* YNbO$_{4}$ (P2/c, no. 13): r2SCAN shifted to the HSE06 gap refractive index at 589 nm (at 11° from c) 2.09, refractive index at 589 nm (along b) 2.12, refractive index at 589 nm (at 17° from a) 2.23
* ThIBr$_{3}$ (C2/m, no. 12): r2SCAN+rVV10 shifted to the HSE06 gap refractive index at 589 nm (at 33° from c) 2.03, refractive index at 589 nm (along b) 2.04, refractive index at 589 nm (at 26° from a) 2.11
* BaCeAgSe$_{3}$ (Cmcm, no. 63): r2SCAN+rVV10 shifted to the HSE06 gap refractive index at 589 nm (along a) 2.49, refractive index at 589 nm (along b) 2.42, refractive index at 589 nm (along c) 2.46
* NaCmTe2 (R-3m): r2SCAN+rVV10 shifted to the HSE06 gap refractive index at 589 nm (across c) 3.34, refractive index at 589 nm (along c) 2.84
* C$_{20}$H$_{14}$O$_{2}$S$_{2}$ (C2/c, no. 15): r2SCAN+rVV10 shifted to the HSE06 gap refractive index at 589 nm (at 6° from c) 1.68, refractive index at 589 nm (nearly perpendicular to the bc plane) 2.19, refractive index at 589 nm (along b) 2.44
* Zn$_{3}$GeF$_{8}$ (Cm, no. 8): r2SCAN shifted to the HSE06 gap refractive index at 589 nm (at 6° from c) 1.50, refractive index at 589 nm (along b) 1.52, refractive index at 589 nm (nearly perpendicular to the bc plane) 1.53
* KAlSiS$_{4}$ (I$\bar{4}$, no. 82): r2SCAN+rVV10 shifted to the HSE06 gap refractive index at 589 nm (across c) 2.11, refractive index at 589 nm (along c) 2.00
* BeZnSn$_{2}$As$_{4}$ (I$\bar{4}$2m, no. 121): r2SCAN shifted to the HSE06 gap refractive index at 589 nm (across c) 3.96, refractive index at 589 nm (along c) 4.22
* Sr3PdIrO6 (C2/c): r2SCAN shifted to the HSE06 gap refractive index at 589 nm (along b) 2.09, refractive index at 589 nm (at 40° from c) 2.26, refractive index at 589 nm (at 39° from a) 2.63
* AgCdInS3 (Cm): r2SCAN+rVV10 shifted to the HSE06 gap refractive index at 589 nm (along b) 2.45, refractive index at 589 nm (at 9° from a) 2.64, refractive index at 589 nm (nearly perpendicular to the ab plane) 2.69
* AcSb$_{5}$O$_{12}$ (R$\bar{3}$m, no. 166): r2SCAN shifted to the HSE06 gap refractive index at 589 nm (across c) 2.00, refractive index at 589 nm (along c) 1.99
* Al$_{2}$TiCl$_{8}$ (C2/c, no. 15): r2SCAN+U+rVV10 shifted to the HSE06 gap refractive index at 589 nm (nearly perpendicular to the bc plane) 1.71, refractive index at 589 nm (along b) 1.74, refractive index at 589 nm (at 6° from c) 1.75
* Ag$_{3}$MnO$_{4}$ (C2/c, no. 15): r2SCAN+U shifted to the HSE06 gap refractive index at 589 nm (along b) 2.82, refractive index at 589 nm (at 14° from a) 2.86, refractive index at 589 nm (at 42° from c) 3.05
* MgAu$_{2}$F$_{8}$ (I$\bar{4}$, no. 82): r2SCAN shifted to the HSE06 gap refractive index at 589 nm (across c) 1.77, refractive index at 589 nm (along c) 1.56
* C$_{10}$H$_{8}$N$_{4}$O$_{2}$ (P2$_{1}$/c, no. 14): r2SCAN+rVV10 shifted to the HSE06 gap refractive index at 589 nm (at 51° from a) 1.52, refractive index at 589 nm (along b) 2.65, refractive index at 589 nm (at 34° from c) 3.06
* AuAsO$_{4}$ (I$\bar{4}$, no. 82): r2SCAN shifted to the HSE06 gap refractive index at 589 nm (across c) 2.30, refractive index at 589 nm (along c) 1.88
* C$_{16}$H$_{12}$BrFO$_{2}$S (P$\bar{1}$, no. 2): r2SCAN+rVV10 shifted to the HSE06 gap refractive index at 589 nm (at 37° from a) 1.72, refractive index at 589 nm (at 39° from b) 1.81, refractive index at 589 nm (at 43° from c) 1.99
* Ba$_{2}$PuO$_{3}$ (Cmc2$_{1}$, no. 36): r2SCAN shifted to the HSE06 gap refractive index at 589 nm (along a) 2.49, refractive index at 589 nm (along b) 2.39, refractive index at 589 nm (along c) 2.15
* Rb$_{3}$KVCl$_{6}$ (R$\bar{3}$c, no. 167): r2SCAN+U+rVV10 shifted to the HSE06 gap refractive index at 589 nm (across c) 1.65, refractive index at 589 nm (along c) 1.66
* Sr$_{7}$Mn$_{4}$O$_{12}$ (P2$_{1}$/c, no. 14): r2SCAN+U shifted to the HSE06 gap refractive index at 589 nm (at 28° from a) 2.12, refractive index at 589 nm (along b) 2.13, refractive index at 589 nm (at 24° from c) 2.21
* BaSrMgSbAs (Cmc2$_{1}$, no. 36): r2SCAN+rVV10 shifted to the HSE06 gap refractive index at 589 nm (along a) 3.66, refractive index at 589 nm (along b) 3.44, refractive index at 589 nm (along c) 3.67
* Y$_{5}$GaS$_{9}$ (P$\bar{1}$, no. 2): r2SCAN+rVV10 shifted to the HSE06 gap refractive index at 589 nm (at 29° from b) 2.42, refractive index at 589 nm (at 26° from c) 2.45, refractive index at 589 nm (at 26° from a) 2.47
* C$_{6}$H$_{6}$N$_{6}$S (P2$_{1}$/c, no. 14): r2SCAN+rVV10 shifted to the HSE06 gap refractive index at 589 nm (nearly perpendicular to the ab plane) 1.66, refractive index at 589 nm (along b) 1.90, refractive index at 589 nm (at 5° from a) 1.90
* Sr$_{3}$CuSb$_{2}$O$_{9}$ (C2/m, no. 12): r2SCAN shifted to the HSE06 gap refractive index at 589 nm (at 16° from c) 2.06, refractive index at 589 nm (along b) 2.08, refractive index at 589 nm (at 19° from a) 2.09
* CsHS2O6F2 (C2/c): r2SCAN shifted to the HSE06 gap refractive index at 589 nm (along b) 1.49, refractive index at 589 nm (nearly perpendicular to the bc plane) 1.49, refractive index at 589 nm (at 6° from c) 1.53
* PbS$_{3}$ (P2$_{1}$/m, no. 11): r2SCAN+rVV10 shifted to the HSE06 gap refractive index at 589 nm (along b) 3.37, refractive index at 589 nm (at 5° from c) 3.42, refractive index at 589 nm (nearly perpendicular to the bc plane) 3.59
* Ba5SiO4Br6 (C2/c): r2SCAN+rVV10 shifted to the HSE06 gap refractive index at 589 nm (at 37° from a) 1.85, refractive index at 589 nm (along b) 1.86, refractive index at 589 nm (at 22° from c) 1.87
* Sn3B4O9 (P21/c): r2SCAN shifted to the HSE06 gap refractive index at 589 nm (along b) 1.96, refractive index at 589 nm (at 10° from c) 1.96, refractive index at 589 nm (at 23° from a) 1.99
* CsCaCuH4 (P21/m): r2SCAN shifted to the HSE06 gap refractive index at 589 nm (at 27° from c) 2.00, refractive index at 589 nm (along b) 2.03, refractive index at 589 nm (at 19° from a) 2.03
* Li$_{3}$Co$_{4}$O$_{8}$ (R$\bar{3}$m, no. 166): r2SCAN+U shifted to the HSE06 gap refractive index at 589 nm (across c) 2.64, refractive index at 589 nm (along c) 2.27
* MnIn$_{2}$F$_{8}$ (C2/m, no. 12): r2SCAN+U shifted to the HSE06 gap refractive index at 589 nm (along b) 1.52, refractive index at 589 nm (at 32° from c) 1.52, refractive index at 589 nm (at 17° from a) 1.56
* NaLa2USe6 (R3): r2SCAN+rVV10 shifted to the HSE06 gap refractive index at 589 nm (across c) 2.73, refractive index at 589 nm (along c) 2.72